| formula | symmetry | system | method | remark | computed bandgap energy [eV] |
|---|---|---|---|---|---|
| Zr2TaCN | C2 | - | r²SCAN+SOC | - | 0.0 |
| ZnSiN2 | I-42d | at 5 GPa | HSE06 hybrid DFT | - | 4.7 |
| Sc3HfAl2C2 | P3m1 | - | HSE06 hybrid DFT | - | 0.0 |
| Hf3S2SeTe3 | R3 | - | HSE06 hybrid DFT | doubtful | 0.3 |